Calculated properties

Formula	Space group	Case	Functional	Volumetric strain [%]
PbHg4S5	I4/mmm	at 0.5 GPa	r2SCAN	-0.733
C₂₂H₁₆N₂	P2₁/c	at p = 0.5 GPa	HSE06+D3	-4.531
Ag₅Li₃	P4/mmm	at p = 9 GPa	r2SCAN	-14.92
Hf₂Zr₃N₄	P3̄m1	at p = 6 GPa	r2SCAN	-2.462
Ca₆W₂N₆O	R3̄	at p = 6 GPa	r2SCAN	-6.450
Ge5Si5C4	R3m	at 8 GPa	r2SCAN	-7.033
GeI₃	R3̄	at p = 8 GPa	HSE06+D3	-34.94
Co₂Cu₃In₅	P3m1	at p = 12 GPa	r2SCAN	-11.65